First-principles data

wurtzite BeO, Ru atom occupying a Be lattice site | r2SCAN with HSE06 band edges (remark: less sure for a partly filled d or f shell; the host's gap may be too narrow) | (+/0) defect level above the top of the valence band: 4.01 eV | donor ionization energy (+/0): 5.56 eV | acceptor ionization energy (0/−): 5.71 eV | (0/−) defect level below the bottom of the conduction band: 3.86 eV | (−/2−) defect level above the top of the valence band: 7.75 eV | (−/2−) defect level below the bottom of the conduction band: 1.82 eV
H at the Σ11 (113)[1-10] symmetric tilt grain boundary of fcc Al, ground-state solute position, one solute per 0.93 nm² of boundary | r²SCAN | shortest H-Al distance from the solute: 1.74 Å | Bader charge of the hydrogen solute: -1.08 e | V_Voronoi of the H solute: 11.5 Å³
a-InZnO (In:Zn = 1:2), In atom (bonded to 6 O; 2.81 Å from the defect) at an O vacancy holding two H (charge +2; as one H on metal and a hydroxyl; the missing O was bonded to 2 In and 2 Zn; nearest metals Zn at 2.0 Å, In at 2.1 Å, In at 2.6 Å, Zn at 3.0 Å and Zn at 3.0 Å) | LAK on r2SCAN geometries (remark: such values missed their lab check, which had only other elements; a learned potential made the glass) | ¹¹⁵In quadrupole coupling C_Q (eQV_zz/h): -285 MHz
the gas-phase dissociation c-C4H8 → C4H7 (SMILES [CH]1CCC1) + H, parent molecule: cyclobutane | ωB97M-V//ωB97X-D3(BJ) (remark: not checked against measurements) | ΔE_diss(0 K): 4.19 eV
Ir3Si (I4/mcm) | RPBE//rev-vdW-DF2 | harmonic formation enthalpy at 298 K: -0.366 eV atom⁻¹
isolated neutral Li–F atom pair, state: lowest found, ratio: interaction energy / unscreened nuclear repulsion energy | scalar-relativistic r2SCAN (remark: not checked against measurements) | screening function at an interatomic distance of 0.25 Å: 0.279 | screening function at an interatomic distance of 0.3 Å: 0.220 | screening function at an interatomic distance of 0.35 Å: 0.177 | screening function at an interatomic distance of 0.4 Å: 0.145 | screening function at an interatomic distance of 0.45 Å: 0.122 | screening function at an interatomic distance of 0.5 Å: 0.105
first transition state (TS1) for HF2⁻ attack on GeCl2(OH)-OGeH3 (a cluster representing GeO2) leading to Ge–O bond rupture in water, 3 further explicit waters, etchant at 1 mol/L, associative path; at this point: Ge-F forms | ωB97M-V/SMD//B3LYP-D4 | Wiberg bond index of the Ge–O bond to the leaving group: 0.80 | IAO net charge q(Ge) of the central atom: 1.43 e | leaving O atom charge (IAO): -0.91 e | Wiberg index for the partially formed Ge-F bond: 0.09
T-phase (P42/nmc) HfO2 (100) film with 8 layers of metal ions and vacuum on both sides, hkl in the 3.6 × 3.6 × 5.2 Å cell setting, O → 2 F substitution at a coverage of 1 per 37 Å² on each surface | r2SCAN+rVV10 (remark: not checked against measurements; it may have no barrier to the lower form; only metastable) | avg. bond length (cation layer no. 7 from the higher-vacuum-level surface): 2.159 Å | avg. bond length (cation layer no. 8 from the higher-vacuum-level surface): 2.066 Å
corundum (Al2O3), missing O atom adjacent to a Si atom occupying an Al lattice site, charge 0, spin 1/2, about C1 symmetry, nucleus: O with 4 Al at 1.83 to 2.02 Å, 4.35 Å from the atom with the most spin | r2SCAN on HSE06 geometries (remark: this charge is never the stable one) | C_Q(¹⁷O): 2.25 MHz | site spin magnetisation (Voronoi-cell integration): 0.057 electrons
OH-terminated α-cristobalite SiO2(101) with 4.9 single Si-OH groups per nm², band of the bend of OH bonded to Hf and Si (one mode per cell) at the reacting site after the step O-H* + HfCl4 → O-HfCl3* + HCl, cell covering 1.6 square nanometres | GGA-PBEsol (remark: such values missed their lab check in r2SCAN+rVV10; the product may have lower forms) | vibrational frequency in the harmonic approximation: 1152 cm⁻¹
dissociation of adsorbed OH into H* and O* on Rh(111) at an O precoverage of 9.9 nm⁻², 1.01 nm² of surface per periodic cell | harmonic transition-state theory on RPBE//rev-vdW-DF2 (remark: the layer rearranges into a higher form than its reference, and a lower one may exist; the search may have missed a lower arrangement of the layer) | log10 of the forward rate constant in s⁻¹ at 200 °C: -0.8 | log10 of the forward rate constant in s⁻¹ at 300 °C: 1.6 | log10 of the forward rate constant in s⁻¹ at 400 °C: 3.3
6-atom manganese nucleus on clean TiN(111) (Ti-terminated), lowest in energy among the heaped or upright isomers | GGA-PBEsol (remark: the slab's magnetism may be an artefact) | minimum intra-cluster Mn-Mn bond length: 2.20 Å | shortest distance to a surface Ti atom: 2.55 Å | cluster charge by Bader (QTAIM) partitioning: -2.11 e | Σm_Hirshfeld over the cluster atoms (spin only): 2.2 μ_B | adhesion energy from a single-point free-cluster reference at the supported geometry (positive if bound): 12.57 eV